Computed values

an additional F atom in a-W4N (in one simulation cell, at the highest saddle point of the most favorable long-range diffusion path, 2.05, 2.07 and 2.50 Å from neighboring W atoms, excluding zero-point energy) was studied in PBEsol on rescaled r2SCAN geometries (remark: not checked against measurements; a most stable site has a host atom moved to another place, and a lower one may have been missed; an unconverged hop may be higher; for H in metallic glasses such barriers are mostly above the measured ones; a learned potential made the glass), where its activation energy of diffusion equals 2.49 eV.
Within RPBE on rescaled r2SCAN geometries, an additional F atom in a-Ti42Si8N50 (in one cell, at the highest saddle of the easiest endless path, with nearby atoms Ti 2.01, Ti 2.03, Ti 2.07, N 2.30, Ti 2.49 Å away, without zero-point energy) (remark: not checked against measurements; a most stable site has a host atom moved to another place, and a lower one may have been missed; for H in metallic glasses such barriers are mostly above the measured ones; a learned potential made the glass) is found to have an activation energy of diffusion of 2.65 eV.
an extra Cl atom in amorphous TaC (mean over cells, without zero-point energy) was studied in RPBE on rescaled r2SCAN geometries (remark: not checked against measurements; a site's energy may be too low, if the glass itself settled; a most stable site has a host atom moved to another place, and a lower one may have been missed; an unconverged hop may be higher; leaves out a cell with no converged saddle; for H in metallic glasses such barriers are mostly above the measured ones; a learned potential made the glass), where its activation energy of diffusion equals 3.74 eV.
an additional S atom in a-Ta4N5 (one periodic cell, bottleneck saddle of the easiest infinite path, local environment N (1.60 Å), Ta (2.45, 2.47, 2.66, 2.92, 3.12 Å), ZPE-uncorrected) was studied in PBEsol on rescaled r2SCAN geometries (remark: not checked against measurements; a site's energy may be too low, if the glass itself settled; a most stable site has a host atom moved to another place, and a lower one may have been missed; for H in metallic glasses such barriers are mostly above the measured ones; a learned potential made the glass), where its activation energy of diffusion equals 4.74 eV.
Within r2SCAN meta-GGA, an additional F atom in a-Ta36Si14N50 (in one cell, at the highest saddle of the easiest endless path, with nearby atoms Si 2.05, Ta 2.23, Ta 2.23, N 2.27, Ta 2.57 Å away, without zero-point energy) (remark: not checked against measurements; a cell of the glass isn't fully settled; the settled glass's own saddles weren't calculated, which makes the barrier unsure; a most stable site has a host atom moved to another place, and a lower one may have been missed; for H in metallic glasses such barriers are mostly above the measured ones; a learned potential made the glass) is found to have an activation energy of diffusion of 2.61 eV.